Computed values

Compound; Case; Method; Remark; Result
alpha-cristobalite SiO₂ (101) surface carrying 4.9 × 10¹⁴ single silanols/cm²; "loss peak (mostly the O-H stretch of weakly hydrogen-bonded OH bonded to Si; the higher in wavenumber of 2 such) in the infrared difference spectrum (after less before, reacting groups only, field normal to the surface, 20 cm-1 line width) of the step O-H* + GaMe3 → O-GaMe2* + CH4, 1.6 nm² surface cell"; r2SCAN+rVV10; "not checked against measurements; the product may have lower forms"; IR int. loss (normalized per cell, height-matched single line) 8.9 km/mol
H-transfer step from adsorbed CH₂CHCH₂ to the Pt(111) surface, CH₂CHCH₂* → CH₂CHCH* + H*; -; harmonic transition-state theory on optB88-vdW//rev-vdW-DF2; the same calculation in rev-vdW-DF2 missed its lab check on barriers; "base-10 logarithm of the forward reaction rate constant in s⁻¹ at 200 °C 3.8; base-10 logarithm of the forward reaction rate constant in s⁻¹ at 300 °C 5.5; base-10 logarithm of the forward reaction rate constant in s⁻¹ at 400 °C 6.6; log10 of the reverse rate coefficient in s⁻¹ per surface site at 300 °C, for unit coverages of the reacting species 6.4"
Mo at the coincidence interface of Ir(111) with N-terminated wurtzite AlN(000-1); one solute atom per 0.77 nm², matched at 4:3 surface cells, rotated by 30°, AlN strained by 1% and 1%; PBEsol; "not checked against measurements; an idealized interface, with no sites tried inside the AlN"; minimum segregation energy over all sites, relative to a substitutional site in bulk Ir (negative if bound) -0.02 eV
α-aluminum(III) oxide; complex formed by a lanthanum substitutional on aluminum and a magnesium substitutional on aluminum (La_{Al}–Mg_{Al}), charge 0, spin 1/2, about C1 symmetry, nucleus: Al with 6 O at 1.85 to 1.97 Å, 1.86 Å from the atom with the most spin; DD-PBE0 on HSE06 geometries; -; "aluminum-27 nuclear quadrupole coupling eQV_zz/h 2.20 MHz; site spin magnetisation (Voronoi-cell integration) -0.005 electrons"
bare Ru(0001); "C atom (bonded to H, 2 C and Hf; one of 5 alike) of intact adsorbed HfCp2Cl2, coverage 0.99 per nm²"; r2SCAN ΔSCF on r2SCAN+rVV10 geometries; "not checked against measurements; partly dissociated, with a bond stretched by over 18%"; "core-level C 1s binding-energy shift (relative to C bonded to H, 2 C and Hf in gaseous HfCp2Cl2, after adding the adsorbate-free surface's work function) -1.04 eV; initial-state part of the C 1s shift (relative to C bonded to H, 2 C and Hf in gaseous HfCp2Cl2, after adding the adsorbate-free surface's work function) 0.92 eV; final-state (screening) part of the C 1s shift (relative to C bonded to H, 2 C and Hf in gaseous HfCp2Cl2, after adding the adsorbate-free surface's work function) -1.96 eV"
gas-phase silylation NiCp(NO) + SiH4 → Ni(SiH3)(NO) + CpH; -; ωB97M-V//ωB97X-D3(BJ); "not checked against measurements; the saddle lies below the separated products; spin-contaminated"; Δ‡H at 298 K (singlet PES, referenced to separated reactants) 158.5 kJ mol⁻¹
W(110), with half a layer of O in threefold hollows (2×1), after adsorbing 21.2 F per nm²; reaction F(g) → F(surface), 1.13 nm² cell; rev-vdW-DF2//r2SCAN+rVV10; "r2SCAN+rVV10 missed its lab check; a rebuilt layer, which a real surface needn't reach"; mean differential reaction energy over the range from zero to this coverage -4.43 eV
the first intermediate in the aqueous cleavage of the B-O bond of BF2-OSi(OH)3 (a cluster model of borosilicate glass) by HF2⁻ with NH4⁺; "3 further explicit waters, etchant at 1 mol/L, its parts already together, associative path; at this point: adduct"; B3LYP-D4/C-PCM; -; B-O bond distance (bond to the leaving group) 1.444 angstrom
SiO₂ on strained Si₀.₇₅Ge₀.₂₅(110), lattice-matched in-plane to Si; Si dangling bond (backed by three Si, a centre of the Pb family) near the interface, 0.7 Å into the Si0.75Ge0.25 from interface 2, total charge 0, reaction: Si-H + H2O → Si-OH + H2; r2SCAN+rVV10 + transition-state theory with a kT/h prefactor; "one path at one site in one model; the bonds that change differ from those named; the reactants have a lower arrangement; not checked against measurements"; "log10(kf/s⁻¹) with zero-point energy correction at 125 °C -1.7; log10(kf/s⁻¹) with zero-point energy correction at 400 °C 4.5"
Be_Ta in a-TaB₂; arithmetic mean over sites; r²SCAN; a learned potential made the glass; "Be magnetic moment 0 μ_B; shortest interatomic distance from Be 2.00 angstrom"
(110) ZnF₂ surface; reaction Zn* + en(g) → Zn(en)* (en = ethylenediamine) at a top Zn atom (originally bonded to 5 F), 1.65 nm² supercell; rev-vdW-DF2//r2SCAN+rVV10; not checked against measurements; ΔE_uptake of the ligand -2.78 eV
bare monoclinic HfO2(001); "surface Hf atom (bonded to 6 O, and to Cl of the adsorbate; 1.0 Å below the adsorbate-free surface's top heavy atom) beside reacted TaCl5 (split into Cl4Ta (on Hf and O) and Cl (on Hf)), coverage 0.95 per nm²"; r2SCAN+rVV10; "the surface is metastable, as it has a lower form; other products may be lower"; "length of the shortest hafnium–oxygen bond 1.97 angstrom; maximum bond distance r_max(Hf–O) 2.35 angstrom; Hf–Cl bond length to the adsorbate 2.80 angstrom"